Calculated properties

Calculations on the reaction O-H* + Ru(EtCp)(dmpd) → O-Ru(EtCp)* + Hdmpd (Ru(EtCp)(dmpd) = (2,4-dimethylpentadienyl)(ethylcyclopentadienyl)ruthenium) at a full inhibitor layer of (dimethylamino)trimethylsilane (bound by SiMe3(NMe2) + H* → SiC3H9* + C2H7N; 2.8 per nm²), less one molecule per cell, on amorphous SiO2 with 4.1 OH/nm² (at a gas pressure of 10 Pa, in a 1.45 nm² simulation cell) with transition-state theory on r2SCAN+rVV10 (remark: not checked against measurements; from a constrained structure, not a true saddle; one patch of a glass that a learned potential made; the slab has a lower form; the top may be a constrained point on the way into the layer; with estimated vibrations) yield a log10 of the net rate per site in s⁻¹, ignoring competing reactions (150 °C) of -13.9, a log10 of the net rate per site in s⁻¹, ignoring competing reactions (250 °C) of -11.6 and a log10 of the net rate per site in s⁻¹, ignoring competing reactions (350 °C) of -9.9.
With transition-state theory on optB88-vdW//r2SCAN+rVV10, we obtain for the reaction Ru(EtCp)2 → Ru(EtCp)* + EtCp* (Ru(EtCp)2 = bis(ethylcyclopentadienyl)ruthenium) at a full inhibitor layer of trichloro(propyl)silane (bound by Si(nPr)Cl3 → SiC3H7Cl2* + Cl*; 2.0 per nm²), less one molecule per cell, on clean Cu(111) (at a gas pressure of 10 Pa, in a 1.48 nm² simulation cell) (remark: not checked against measurements; an unconfirmed saddle; the inhibitors move aside, over an unknown barrier; the product can fall back, so it assumes a further step that takes 1 s; with estimated vibrations) a log10 of the net rate per site in s⁻¹, ignoring competing reactions (150 °C) of -7.8, a log10 of the net rate per site in s⁻¹, ignoring competing reactions (250 °C) of -7.8 and a log10 of the net rate per site in s⁻¹, ignoring competing reactions (350 °C) of -8.6.
Calculations on the reaction [C4H11N]* + HfCl4 → [C4H11N]·HfCl4* at a full inhibitor layer of butylamine (bound by BuNH2 → C4H11N*; 1.7 per nm²) on amorphous Si3N4 surface with 4.3 NH2 nm⁻² and 4.3 NH nm⁻² (at a gas pressure of 10 Pa, in a 1.16 nm² simulation cell) with transition-state theory on HSE06-D3(BJ)//r2SCAN+rVV10 (remark: not checked against measurements; an unconfirmed saddle; its edge-sharing tetrahedra may be unusually reactive; one patch of a glass that a learned potential made; the product can fall back, so it assumes a further step that takes 1 s; the reference layer relaxed to a lower form; the separated products may be too high; the slab has a lower form; with estimated vibrations) yield a log10 of the net rate per site in s⁻¹, ignoring competing reactions (150 °C) of -11.1, a log10 of the net rate per site in s⁻¹, ignoring competing reactions (250 °C) of -9.0 and a log10 of the net rate per site in s⁻¹, ignoring competing reactions (350 °C) of -7.6.
With transition-state theory on rev-vdW-DF2//r2SCAN+rVV10, we obtain for the reaction C3H9Si* + H2 → C3H10Si + H* at a full inhibitor layer of hexamethyldisilazane (bound by SiMe3(NHSiMe3) + H* → SiC3H9* + SiC3H11N; 2.7 per nm²) on amorphous Al2O3 with 7.2 OH per nm² (1.11 nm² cell, gas at 10 Pa) (remark: r2SCAN+rVV10 missed its lab check on layers' densities and losses; one patch of a glass that a learned potential made; the slab has a lower form; with estimated vibrations) a log10 of the net rate per site in s⁻¹, ignoring competing reactions (150 °C) of -24.4, a log10 of the net rate per site in s⁻¹, ignoring competing reactions (250 °C) of -19.2, a log10 of the net rate per site in s⁻¹, ignoring competing reactions (350 °C) of -15.8 and a log10 of the net rate per site in s⁻¹, ignoring competing reactions (450 °C) of -13.2.
With transition-state theory on r2SCAN+rVV10, we obtain for the reaction Al(iBu)3 → C12H26Al* + H* (by C-H scission; Al(iBu)3 = triisobutylaluminium) on clean W(110) (at a gas pressure of 10 Pa, in a 1.48 nm² simulation cell) (remark: this method missed its lab check on sticking probabilities; with estimated vibrations) a log10 of the net rate per site in s⁻¹, ignoring competing reactions (150 °C) of 4.3, a log10 of the net rate per site in s⁻¹, ignoring competing reactions (250 °C) of 4.2, a log10 of the net rate per site in s⁻¹, ignoring competing reactions (350 °C) of 4.2 and a log10 of the net rate per site in s⁻¹, ignoring competing reactions (450 °C) of 4.1.
With transition-state theory on HSE06-D3(BJ)//r2SCAN+rVV10, we obtain for the reaction [C4H10O3P]H* + HfI4 → [C4H10O3P]HfI3* + HI at a full inhibitor layer of butylphosphonic acid (bound by BuPO3H2 + OH* → PC4H10O3* + H2O; 3.3 per nm²) on amorphous HfO2 with 6.7 OH per nm² (1.19 nm² cell, gas at 10 Pa) (remark: not checked against measurements; from a constrained structure, not a true saddle; one patch of a glass that a learned potential made; the top may be a constrained point on the way into the layer; with estimated vibrations) a log10 of the net rate per site in s⁻¹, ignoring competing reactions (150 °C) of 3.9, a log10 of the net rate per site in s⁻¹, ignoring competing reactions (250 °C) of 3.3 and a log10 of the net rate per site in s⁻¹, ignoring competing reactions (350 °C) of 2.5.
Calculations on the reaction Ru(PhEt)(Et-chd) → Ru(PhEt)* + Et-chd* (Ru(PhEt)(Et-chd) = (1-ethyl-1,4-cyclohexadiene)(ethylbenzene)ruthenium) at a full inhibitor layer of butanethiol (bound by BuSH → C4H9S* + ½ H2; 5.6 per nm²) on pristine (100) surface of TiN (at a gas pressure of 10 Pa, in a 1.78 nm² simulation cell) with transition-state theory on rev-vdW-DF2//r2SCAN+rVV10 (remark: not checked against measurements; from a constrained structure, not a true saddle; its electronic state is in doubt; the final products' energy is unknown; the inhibitors move aside, over an unknown barrier; the reference layer relaxed to a lower form; with estimated vibrations) yield a log10 of the net rate per site in s⁻¹, ignoring competing reactions (150 °C) of -102.0, a log10 of the net rate per site in s⁻¹, ignoring competing reactions (250 °C) of -82.8 and a log10 of the net rate per site in s⁻¹, ignoring competing reactions (350 °C) of -69.7.
Calculations on the reaction O-[C3H9Si]* + Ru(EtCp)2 → O-Ru(EtCp)* + [C3H9Si]EtCp (Ru(EtCp)2 = bis(ethylcyclopentadienyl)ruthenium) at a full inhibitor layer of (dimethylamino)trimethylsilane (bound by SiMe3(NMe2) + H* → SiC3H9* + C2H7N; 2.5 per nm²) on Ru(0001) surface covered by disordered RuO2 with 3.8 OH/nm² (Ru native-oxide model) (at a gas pressure of 10 Pa, in a 1.57 nm² simulation cell) with transition-state theory on rev-vdW-DF2//r2SCAN+rVV10 (remark: not checked against measurements; from a constrained structure, not a true saddle; its electronic state is in doubt; one patch of a glass that a learned potential made; the final products' energy is unknown; with estimated vibrations) yield a log10 of the net rate per site in s⁻¹, ignoring competing reactions (150 °C) of -47.8, a log10 of the net rate per site in s⁻¹, ignoring competing reactions (250 °C) of -39.0 and a log10 of the net rate per site in s⁻¹, ignoring competing reactions (350 °C) of -33.0.